Calculated properties

According to HSE06 hybrid DFT, KNaBi2Ti4O12 (R3, #146) has a calculated band gap with spin-orbit coupling of 3.88 eV.
According to r2SCAN meta-GGA, SrNi10As6 (Pnma, #62) has a formation energy of -0.43 eV/atom.
According to r²SCAN+rVV10, Cr5Ge3C (P63/mcm, #193) has a density of 7.09 g/cm³, an energy above competing phases of 55 meV/atom, a cohesive energy of 4.28 eV/atom and a states at Fermi level of 0.57 per eV per atom.
According to r²SCAN+rVV10, TaNb3Te8 (P-6m2, #187) has a shear modulus of 22 GPa and a Young's modulus of 54 GPa.
According to DD-RSH-CAM with spin-orbit coupling, LaHfSbO6 (P312) has a calculated excess of the least direct gap over the band gap by DD-RSH-CAM of 0.04 eV.
According to r²SCANh, SrMn2P2 (I4/mmm, #139) has a largest atomic moment of 3.94 μB and a magnetisation of 0.00 T.
According to r2SCAN meta-GGA, the (112) surface of GaAlSb2 (P-4m2) has a surface energy of 0.61 J/m2.
At the G0W0@r²SCAN, before the exciton level, Mg3MoO6 (R3, #146) shows a calculated band gap by G0W0, before the exciton of 4.50 eV.